- ordered MgS0.6Te0.4 (space group No. 71): PBEsol (remark: doubtful: the gap is so narrow that the bands may be inverted) conduction-band effective mass 0.27 m_e
- MgZrZn2, (110) film, about 9 Å thick, with In for the outermost Mg: HISS D(E) averaged from about 0.2 eV below to about 0.2 eV above EF 0.425 states/eV per atom
- TiCoGe (space group No. 157), Pd_Ge defect (next to 3 Co and 6 Ti), 1 in every 9 substituted: LDA (remark: doubtful: it includes the strain energy of another functional's geometry) substitution energy E_sub 2.2 eV
- Sc3C2 (space group No. 167), Hf_Sc defect, 1 in every 18 substituted: SevenNet-l3i5 (machine-learned potential) substitution energy E_sub -0.5 eV
- ordered Hg0.5Zn0.5Se(010) slab (space group No. 8), film thickness 6.2 Å: HISS VBM depth below vacuum 6.3 eV
- HfZrRuRh(110) slab (space group No. 216), film thickness 4.6 Å: PBEsol electron work function 4.1 eV
- UOSe (space group P4/nmm), (100) surface, 3.8 Å film: r2SCAN magnetic moment per atom 0.7 μB per atom
- WSnS4 (space group No. 12), 2D sheet, 1 monolayer: r2SCAN+D3(BJ) (remark: doubtful) cleaving energy 0.4 J m⁻²
- Ge7S3Se4 (space group Cm), neutral Se vacancy (site 3 of 4), 42-atom cell: BEEF-vdW theoretical ε(lowest unoccupied) − ε(highest occupied) 0.000 eV
- TiPdIn, thin (10-10)-oriented layer, thickness ~8 Å, Mg replacing the outermost In atoms: PBEsol electron work function 3.9 eV
- SnAu(110) slab (space group No. 221), film thickness 12.3 Å: HSE06 electron work function 4.3 eV
- CuAsSe(100) slab (space group No. 62), film thickness 17.4 Å: optB88-vdW D(E) averaged from about 0.2 eV below to about 0.2 eV above EF 0.082 states/eV per atom